Simulation summary

- scission of surface-bound CHCHCH into surface-bound C₂H₂ and CH on the Co/Si termination of CoSi₂(110): harmonic transition-state theory on rev-vdW-DF2 (remark: this method missed its lab check on barriers; the barrier may be too low, as DFT didn't follow the whole path; a much lower path may exist) log10 of the forward rate constant in s⁻¹ (200 °C) -8.9, log10 of the forward rate constant in s⁻¹ (300 °C) -5.0, log10 of the forward rate constant in s⁻¹ (400 °C) -2.2, log10 of the backward rate constant in s⁻¹ (300 °C, per site at unit coverages) 1.2
- step cyclo[C(CH₃)(SiI₂)CHCHCHCH]* → (C5H4CH3)* + SiI₂* on Si-terminated HfSi(210) (axes b < c < a): harmonic transition-state theory on r2SCAN+rVV10//rev-vdW-DF2 (remark: the same calculation in rev-vdW-DF2 missed its lab check on barriers) log10 of the forward rate constant in s⁻¹ (200 °C) 2.7, log10 of the forward rate constant in s⁻¹ (300 °C) 4.6, log10 of the forward rate constant in s⁻¹ (400 °C) 5.9, log10 of the backward rate constant in s⁻¹ (300 °C, per site at unit coverages) -0.9
- HCOOH(a) → HCOO(a) + H(a) on the Ir(211) surface with a preadsorbed fluorine density of 12.8 atoms/nm², A = 1.09 nm²: harmonic transition-state theory on optB88-vdW//rev-vdW-DF2 (remark: the same calculation in rev-vdW-DF2 missed its lab check on clean surfaces' barriers; the barrier may be too high, as the path starts above the reactants' lowest state; the layer rearranges into a higher form than its reference, and a lower one may exist) log10 of the forward rate constant in s⁻¹ (200 °C) -6.9, log10 of the forward rate constant in s⁻¹ (300 °C) -3.5, log10 of the forward rate constant in s⁻¹ (400 °C) -1.0, log10 of the backward rate constant in s⁻¹ (300 °C, per site at unit coverages) 3.6, log10 of the reaction probability per collision from the gas (300 °C, if the layer doesn't block it) -10.8
- reaction HfCpNCl2* → HfCpCl2* + N* on Hf/N-terminated HfN(100): harmonic transition-state theory on r2SCAN+rVV10//rev-vdW-DF2 (remark: the same calculation in rev-vdW-DF2 missed its lab check on barriers; the saddle has no imaginary mode on a rigid slab) log10 of the forward rate constant in s⁻¹ (200 °C) -9.7, log10 of the forward rate constant in s⁻¹ (300 °C) -5.8, log10 of the forward rate constant in s⁻¹ (400 °C) -3.1, log10 of the backward rate constant in s⁻¹ (300 °C, per site at unit coverages) 10.0
- CCCC(CF)O* → CCCC(C)O* + F* on Al/Cu-terminated η2-CuAl(001) (axes b < c < a): harmonic transition-state theory on optB88-vdW//rev-vdW-DF2 (remark: the same calculation in rev-vdW-DF2 missed its lab check on barriers; the surface itself rearranges) log10 of the forward rate constant in s⁻¹ (200 °C) 8.9, log10 of the forward rate constant in s⁻¹ (300 °C) 9.7, log10 of the forward rate constant in s⁻¹ (400 °C) 10.3, log10 of the backward rate constant in s⁻¹ (300 °C, per site at unit coverages) -9.6
- the reaction HCOOH* → HCO* + OH* on Rh(111) precovered with 1.3 hfac per nm², 1.57 nm² cell, hfac: hexafluoroacetylacetonate: harmonic transition-state theory on optB88-vdW//rev-vdW-DF2 (remark: the same calculation in rev-vdW-DF2 missed its lab check on clean surfaces' barriers; the barrier may be too high, as the path starts above the reactants' lowest state) log10 of the forward rate constant in s⁻¹ (200 °C) 6.7, log10 of the forward rate constant in s⁻¹ (300 °C) 7.7, log10 of the forward rate constant in s⁻¹ (400 °C) 8.4, log10 of the backward rate constant in s⁻¹ (300 °C, per site at unit coverages) 7.3
- SiBrI₃* dissociation to SiI₃* and Br* on Mo/Si-terminated t-MoSi₂(110): harmonic transition-state theory on optB88-vdW//rev-vdW-DF2 (remark: the same calculation in rev-vdW-DF2 missed its lab check on barriers; the barrier may be too low, as DFT didn't follow the whole path) log10 of the forward rate constant in s⁻¹ (200 °C) 8.7, log10 of the forward rate constant in s⁻¹ (300 °C) 9.4, log10 of the forward rate constant in s⁻¹ (400 °C) 9.9, log10 of the backward rate constant in s⁻¹ (300 °C, per site at unit coverages) 3.4, log10 of the reaction probability per collision from the gas (300 °C) 0.0
- dissociation of adsorbed Si₃H₈ into SiH₃SiHSiH₃* and H* on the Ru/Si-terminated (110) surface of CsCl-type RuSi at an extra Si precoverage of 14.4 nm⁻², A = 0.97 nm²: harmonic transition-state theory on RPBE//rev-vdW-DF2 (remark: the surface itself rearranges; the reactant is unbound in this method, so this means little) log10 of the forward rate constant in s⁻¹ (200 °C) 5.8, log10 of the forward rate constant in s⁻¹ (300 °C) 6.9, log10 of the forward rate constant in s⁻¹ (400 °C) 7.7